α-quartz silicon(IV) oxide by rSCAN (remark: doubtful: it includes the strain energy of another functional's geometry) => ΔE (vs. P6222 phase) -14.44 meV/atom
tetragonal carbon dioxide (space group P42/mnm) by vdW-DF-cx (remark: doubtful: it includes the strain energy of another functional's geometry) => ΔE (vs. P6222 phase) 720.6 meV/atom